Simulation summary

We ran HSE06 on a Mn-on-Pd substitution (site 3 of 4) in rhombohedral Pd<sub>20</sub>Te<sub>7</sub> (R-3) (1 in every 20 substituted) and found that its density of states N(E) averaged over approximately E<sub>F</sub> ± 0.4 eV is 0.334 states/eV per atom, its spin polarization near the Fermi level is -1.42 %, its total spin moment per cell is 4.657 Bohr magnetons and its largest single-site spin moment (m<sub>max</sub>) is 4.535 Bohr magnetons. We ran PBEsol on a neutral Co vacancy (next to 11 Co and 1 Ta) in TaCo8 (I4/mmm) (27-atom cell, Ta-rich) and found that its E<sub>f</sub> is 2.06 eV. When a (101) slab of tetragonal SbTi<sub>3</sub> (I4/mcm) (9.3 Å thin film) is calculated with MS-PBEl (remark: doubtful: it includes the strain energy of another functional's geometry), the E<sub>surf</sub> is 1.55 J m-2. We ran HSE06 on a Pb-on-Zr substitution in tetragonal ordered Hf<sub>0.5</sub>Zr<sub>0.25</sub>Ti<sub>0.25</sub>N (P4/mmm) (1 in every 4 substituted) and found that its density of states N(E) averaged over approximately E<sub>F</sub> ± 0.4 eV is 0.274 states/eV per atom.